At the transition-state theory on ωB97M-V//r²SCAN+rVV10 level, the ligand transfer F* + HBr → Br* + HF, which hands Br to a top In atom (originally bonded to 3 O and 3 F) on fluorinated In<sub>2</sub>O<sub>3</sub>(111) surface of the bixbyite phase at a F coverage of 3.4 nm⁻² (surface area of 1.78 nm² per cell) (remark: r2SCAN+rVV10 missed its lab check on barriers; a barrierless path may exist; the reagent may bind far more strongly at the surface's O) shows a log10 of the kinetic constant in s⁻¹ for the adsorbed molecule passing over the barrier at 150 °C of 5.6, a log10 of the kinetic constant in s⁻¹ for the adsorbed molecule passing over the barrier at 250 °C of 6.7 and a log10 of the kinetic constant in s⁻¹ for the adsorbed molecule passing over the barrier at 350 °C of 7.4.
According to transition-state theory on RPBE//r²SCAN+rVV10, the reaction MoCl5 → MoCl4* + Cl* (dissociative adsorption) on bare Pd(111) (1.05 nm² cell) (remark: r2SCAN+rVV10 missed its lab check on barriers; its electronic state is in doubt) has a log10[k(100 °C)/s⁻¹], starting from the adsorbed state of 11.3, a log10[k(200 °C)/s⁻¹], starting from the adsorbed state of 11.6, a log10[k(300 °C)/s⁻¹], starting from the adsorbed state of 11.8 and a log10[k(400 °C)/s⁻¹], starting from the adsorbed state of 12.0.
At the transition-state theory on HSE06-D3(BJ)//r²SCAN+rVV10 level, the reaction O-H* + O-AlMe(OiPr)* → (O)2Al(OiPr)* + CH4 (later ligand exchange; following O-H* + AlMe2(OiPr) → O-AlMe(OiPr)* + CH4; the grafted Al is bonded to one O and one OH of the surface) on hydroxylated hexagonal La<sub>2</sub>O<sub>3</sub>(0001) at a coverage of 10.0 OH per nm² (A = 1.20 nm² per surface cell) (remark: r2SCAN+rVV10 missed its lab check on barriers; may be largely strain) shows a log10 of k in 1/s for the activated step at a temperature of 100 °C of -6.0, a log10 of k in 1/s for the activated step at a temperature of 200 °C of -2.0, a log10 of k in 1/s for the activated step at a temperature of 300 °C of 0.6 and a log10 of k in 1/s for the activated step at a temperature of 400 °C of 2.4.
At the transition-state theory on HSE06-D3(BJ)//r²SCAN+rVV10 level, the reaction O-H* + BEt3 → O-BEt2* + C2H6 (first ligand exchange) on α-cristobalite SiO2(101) with 4.9 single silanols per nm² (1.63 nm² cell) (remark: r2SCAN+rVV10 missed its lab check on barriers) shows a base-10 log of the elementary-step rate constant, in s⁻¹, from the adsorbed initial state at 100 °C of 0.2, a base-10 log of the elementary-step rate constant, in s⁻¹, from the adsorbed initial state at 200 °C of 2.7, a base-10 log of the elementary-step rate constant, in s⁻¹, from the adsorbed initial state at 300 °C of 4.3 and a base-10 log of the elementary-step rate constant, in s⁻¹, from the adsorbed initial state at 400 °C of 5.5.
According to transition-state theory on r²SCAN+rVV10, the reaction OMe* → H2C=O* + H* (ligand's decomposition on a metal; following MeOH → OMe* + H) on clean tantalum (110) surface (A = 1.23 nm² per surface cell) has a log10 of k in 1/s for the activated step at a temperature of 100 °C of 3.8, a log10 of k in 1/s for the activated step at a temperature of 200 °C of 5.6, a log10 of k in 1/s for the activated step at a temperature of 300 °C of 6.8 and a log10 of k in 1/s for the activated step at a temperature of 400 °C of 7.6.
At the transition-state theory on rev-vdW-DF2//r²SCAN+rVV10 level, the reaction W(CO)6 → W(CO)5* + CO* (dissociative adsorption) on clean rhenium (0001) surface (A = 1.05 nm² per surface cell) (remark: r2SCAN+rVV10 missed its lab check on barriers; a barrierless path may exist; a higher saddle may lie on the way; a lower path may exist; the saddle may be that of another motion) shows a log10[k(100 °C)/s⁻¹], starting from the adsorbed state of 8.9, a log10[k(200 °C)/s⁻¹], starting from the adsorbed state of 9.6, a log10[k(300 °C)/s⁻¹], starting from the adsorbed state of 10.0 and a log10[k(400 °C)/s⁻¹], starting from the adsorbed state of 10.3.
According to transition-state theory on HSE06-D3(BJ)//r²SCAN+rVV10, the reaction Si2H6(g) → Si2H5* + H* (dissociative adsorption) at two top atoms that face each other across a trough (bare Si and bare Si) on Si(110) surface with its remaining dangling bonds terminated by H (A = 1.25 nm² per surface cell) (remark: r2SCAN+rVV10 missed its lab check on barriers; a barrierless path may exist) has a log10[k(1000 °C)/s⁻¹], starting from the adsorbed state of 11.5.
At the transition-state theory on r²SCAN+rVV10 level, the ligand transfer F* + SiCl4 → Cl* + SiFCl3, which hands Cl to a top Ga atom (originally bonded to 3 N and 3 F) on GaN(0001), with three F for every four top Ga atoms (1.40 nm² cell) (remark: this method missed its lab check on barriers; a higher saddle may lie on the way; a lower path may exist; other bonds change too; the polar slab has an unscreened field) shows a log10 of the kinetic constant in s⁻¹ for the adsorbed molecule passing over the barrier at 150 °C of 9.9, a log10 of the kinetic constant in s⁻¹ for the adsorbed molecule passing over the barrier at 250 °C of 10.3 and a log10 of the kinetic constant in s⁻¹ for the adsorbed molecule passing over the barrier at 350 °C of 10.5.